With HSE06 on r2SCAN geometries, we obtain for an In atom (bonded to 6 O at 2.08 to 2.45 Å) in a-InGaZnO4 at a low density of 5.53 g/cm³ (pristine structure from quench run 2) (remark: such values missed their lab check, which had only other elements; a learned potential made the glass) a ¹¹⁵In nuclear quadrupole coupling constant (C_Q) of 261 MHz.